Crystal	Space group	Case	Method	Remark	Result
Ca-Si co-doped wurtzite GaN with 16.7% Ca and 16.7% Si on the cation sites	-	zero pressure, single Ga32Ca8Si8N48 SQS realization, lowest switching path found with all atoms free to move independently, 48 f.u.	HSE06 on r²SCAN+rVV10 geometries	-	theoretical VBM–CBM gap (at the transition state) 2.59 eV
TiAl	P4/mmm	free-standing 0.63 nm diameter [001] nanowire, indices of the four-atom cell, 8 atoms per repeat, as Al4Ti4, 300 K, current along the wire	RPBE on rescaled r²SCAN geometries	not checked against measurements	G_ball 2.62 G₀; ballistic conductance per unit area 0.628 ×10¹⁵ S/m²; ballistic conductance per area normalized to the bulk value 0.877; conductivity relative to bulk at the same constant relaxation time 0.867; majority-spin ballistic conductance fraction G_maj/(G_maj + G_min) 57 %
θ-CuAl2	I4/mcm	-	DFT (PBEsol)	not checked against measurements	ballistic-limit conductance per cross-sectional area, current crossing the (001) plane 1.14 ×10¹⁵ S/m²; ballistic-limit conductance per cross-sectional area, current crossing the (100) plane 0.964 ×10¹⁵ S/m²; ballistic-limit conductance per cross-sectional area, current crossing the (110) plane 0.921 ×10¹⁵ S/m²; ballistic-limit conductance per cross-sectional area, current crossing the (101) plane 1.02 ×10¹⁵ S/m²; ballistic-limit conductance per cross-sectional area, current crossing the (111) plane 1.01 ×10¹⁵ S/m²; direction-averaged specific Sharvin conductance 0.995 ×10¹⁵ S/m²
alpha-quartz SiO2	-	F-vacancy pair (F_O–V_Si), most stable geometry for each charge state	hybrid DFT (HSE06)	not checked against measurements	relaxation volume in charge state 0 0.4 Å^3
W(CO)(ads) on Si-terminated WSi2(112), tetragonal phase	-	-	rev-vdW-DF2	-	net charge of the adsorbed species by Bader analysis -0.08 e; ΔΦ (after minus before adsorption) at one adsorbate per 1.24 nm² 0.14 eV; upper end of the adsorbate's harmonic vibrational spectrum 1921 1/cm
non-crystalline In–Ga–Zn oxide with [In]:[Ga]:[Zn] = 1:3:2	-	Ga atom (bonded to 5 O; 3.42 Å from the defect) at an O vacancy holding one H (charge -1; as H on metal; the missing O was bonded to 1 In, 1 Ga and 2 Zn; nearest metals Zn at 1.4 Å, Ga at 1.6 Å, Zn at 2.3 Å, In at 2.4 Å and Ga at 3.4 Å)	DFT (r2SCAN)	not checked against measurements; a learned potential made the glass; it may ionize in a larger cell; metals trap two of the electrons, and in HSE06 such forms are almost never as stable as charge +1; without the cell's charged background, about 0.2 eV higher per unit of positive charge; with the core hole its sign may differ	initial-state Ga 1s core-level binding energy shift relative to the Ga average in the defect-free film -0.02 eV; initial-state contribution to the Ga 1s binding energy shift, referenced to the same atom with no defect present -0.21 eV
S vacancy in the near-interface region of amorphous SiO2 on a single MoS2 layer	-	1.5 Å into the monolayer MoS2 from interface 1, total charge 0, reaction: the S vacancy + H2 → 2 H on its cations	RPBE + transition-state theory with a kT/h prefactor	one path at one site in one model; not checked against measurements	log10(k_forward [s⁻¹]), ZPE included, at 125 °C 0.3; log10(k_forward [s⁻¹]), ZPE included, at 400 °C 5.7; log10 k_−1 (k_−1 in s⁻¹, reverse step, ZPE-corrected) at 125 °C 2.9; log10 k_−1 (k_−1 in s⁻¹, reverse step, ZPE-corrected) at 400 °C 7.2
splitting of chemisorbed SiBr3I into adsorbed SiBr3 and an iodine adatom on Si-terminated C54-type TiSi2(111)	-	-	rev-vdW-DF2	this method missed its lab check	transition-state energy relative to the adsorbed reactant 0.15 eV; ETS relative to the gas-phase reactant -0.39 eV